r²SCAN on HSE06 geometries gives a Zn-site vacancy complexed with Cu incorporated on the Zn sublattice (V_Zn–Cu_Zn) in wurtzite zinc(II) oxide (No. 186) (charge 0, spin 3/2, about C1 symmetry, nucleus: Cu with 4 O at 1.82 to 1.94 Å, part of the defect and with the most spin) (remark: transition-metal guests' couplings missed their lab check; another electronic state than HSE06's; sensitive to the k-mesh; much of the isotropic part may be the PAW potential's error; rough, as it's sensitive to the k-mesh; the orbital term is left out, and may be large) an isotropic ⁶³Cu hyperfine coupling a of -125 MHz.